First-principles data

Task: estimate the PW91 result for Na4BaSrCd2Sb4 [Pm] (remark: doubtful: it includes the strain energy of another functional's geometry).
Answer: ΔH_mix relative to Na2SrCdSb2 (Pmc21) and Na2BaCdSb2 (Pmc21) 1.366 meV atom⁻¹